Task: estimate the HSE06 ΔSCF on r2SCAN geometries result for an In atom (with a share of the trapped electrons; neighbours O at 2.04, 2.12, 2.16, 2.29 and 2.52 Å; nearest metal In at 2.85 Å; 4.98 Å from the defect) at interstitial H (charge -1; as a hydroxyl; nearest metals Ga at 2.7 Å, In at 2.8 Å, In at 2.8 Å, Zn at 2.9 Å and In at 2.9 Å) in InGaZnO4 (amorphous) (remark: not checked against measurements; a learned potential made the glass; it may ionize in a larger cell; metals trap two of the electrons, and in HSE06 such forms are almost never as stable as charge +1; without the cell's charged background, about 0.2 eV higher per unit of positive charge).
Answer: core-level In 3d binding-energy shift (relative to its element's mean in the defect-free film) -0.80 eV

Task: estimate the LDA result for Ce-doped t-HfO2 (P42/nmc, 3.12% Ce on cation sites) (zero stress, one Hf31CeO64 special quasirandom structure (SQS)).
Answer: shortest edge of the pseudocubic cell 5.015 Å, middle edge of the pseudocubic cell 5.015 Å and longest edge of the pseudocubic cell 5.109 Å

Task: estimate the r2SCAN result for an O atom (bonded to 1 Ga and 2 Zn; 2.44 Å from the defect) at interstitial H (charge -1; as a hydroxyl; nearest metals Zn at 2.4 Å, Zn at 2.4 Å, Ga at 2.5 Å, Zn at 2.6 Å and Ga at 2.8 Å) in amorphous In-Ga-Zn oxide (In:Ga:Zn = 4:2:3) (remark: such values missed their lab check; a learned potential made the glass; it may ionize in a larger cell; metals trap two of the electrons, and in HSE06 such forms are almost never as stable as charge +1; the sign means little, as η is near 1).
Answer: quadrupole coupling C_Q of ¹⁷O -4.40 MHz and field-gradient asymmetry η 0.95

Q: What does PBEsol + Landauer transport give for the bcc W(110) / C54 TiSi2(001) junction (listed from the bottom up, matched at 11:4 surface cells, strained by up to 1.7%, each crystal's close-packed rows turned from the last one's by 12°, with a the shortest axis and c the longest) (remark: the same calculation in r2SCAN missed its lab check on sharp joins of pure metals; an idealized interface)?
A: The specific resistance is 1.95 fΩ m², the mean electron reflection probability (incident from the lower W) is 67.0 %, the mean electron reflection probability (incident from the upper TiSi2) is 45.5 % and the Landauer conductance per area is 0.2891 ×10¹⁵ S/m².